First-principles data

compound	symmetry	theory	calculated density [g/cm³]	energy relative to competing phases [meV atom⁻¹]	energy of cohesion [eV/atom]	Fermi-level density of states [per eV per atom]
Be$_{3}$Sc$_{5}$B$_{12}$	P$\bar{6}$m2	PBE	3.39	30	5.94	0.19